Computed values

Compound & Symmetry & Case & Theory & Result \\
\hline
ZrTaC & C2/m, monoclinic & - & DFT (PBEsol) & ΔE$_f$ -0.62 eV/atom \\
CoPt$_3$Ni$_3$ & - & (010) slab, ≈7-Å-thick layer, indices in the ordered crystal's lattice basis & BLYP & density of states within about 0.2 eV of the Fermi energy 1.397 states/eV per atom; electron spin polarization in an energy window around E$_F$ -62.70 %; highest spin magnetic moment among all atomic sites 1.920 μB \\